{"compound": "YLuO4", "space_group": "Cm", "method": "PBEsol", "E_f [eV/atom]": -3.0}